DFT results

With HSE12s, we obtain for C7H6N4S3 (P-1, No. 2) a me* of 2.33 mₑ.